Simulation summary

formula, space group, system, theory, remark, result, experiment
CuIn2 intermetallic, Amm2, at 1 GPa, DFT-PBEsol, -, cell length a 4.195 angstrom; lattice parameter b 3.049 angstrom; cell parameter along the c axis 19.79 angstrom; mass density 7.696 g/cc; mean nearest-neighbour (NN) spacing 2.730 angstrom; d_min(In–first shell) 2.599 angstrom, -
CrFeZnGa intermetallic, P4mm, -, SevenNet-0 (machine-learned potential), -, bulk modulus 127 GPa, -
ReSSe, P-3m1, -, PET-MAD-S 1.6 (machine-learned potential), doubtful: it includes the strain energy of another functional's geometry, formation energy per atom -0.20 eV per atom, -
HfZrSnS6 (hafnium zirconium tin sulfide), P3m1, -, PBE+D3(BJ), -, cell length a 3.632 angstrom; cell parameter along the c axis 17.28 angstrom; mass density 4.886 g/cc; mean nearest-neighbour (NN) spacing 2.557 angstrom, -
Mn6RuPtC2 (manganese ruthenium platinum carbide), P4/mmm, on the lattice of Mn6RuPtN2, revTPSS, doubtful, net spin moment 0.87 μ_B/atom, -
3R graphite (C), -, +1.5% biaxial strain in the (0001) plane, DFT (LDA), without LO-TO splitting, highest-frequency Γ mode without LO–TO splitting 1510 cm^-1, "unstrained C (diamond, Fd-3m): highest zone-centre phonon = 1332 cm⁻¹ (single crystal, Raman)"
HfVB2 (hafnium vanadium boride), Pmn2_1, -, DFT (LDA), doubtful: it includes the strain energy of another functional's geometry, formation energy per atom -0.75 eV per atom, -
Fe2Co3Cu3 intermetallic, P-4m2, -, DFT-PBE, -, cell length a 3.622 angstrom; cell parameter along the c axis 7.027 angstrom; mass density 8.630 g/cc; mean nearest-neighbour (NN) spacing 2.505 angstrom, -
ordered GeTe0.5Se0.5, Pmc2_1, +2.4% biaxial strain in the (001) plane, GW (G₀W₀@PBE), -, calculated VBM–CBM gap 0.93 eV, -
TiGeC2, P6_3mc, +1.6% biaxial strain in the (0001) plane, DFT (LDA), -, calculated VBM–CBM gap 1.14 eV, -
LaNiO3 (lanthanum nickel oxide), R-3c, -, PBE+U, -, maximum local spin moment 1.430 Bohr magnetons, -
rhombohedral BiFeO3, -, "+3.6% biaxial strain in the (0001) plane, other dimensions held", WC, -, calculated minimum direct band gap 0.933 eV, -
Ga3Al3P4As2, Pmm2, +1% uniaxial strain along [010], DFT-PBE, -, distance from Ga to its farthest first-shell neighbor 2.463 angstrom; mean ε_trans -0.235 %, -
ScGaAlN3, I4mm, -, DFT (LDA), -, directionally averaged hole effective mass (harmonic mean) 0.311 m_e, -
NaLiFe2O4 (sodium lithium iron oxide), P2/m, -, DFT-PBE, -, net spin moment 0.75 μ_B/atom, -
Ga2AlAs3 (gallium aluminum arsenide), Imm2, +1.6% uniaxial strain along [010], PBEsol+D3(BJ), -, calculated minimum direct band gap 0.993 eV, -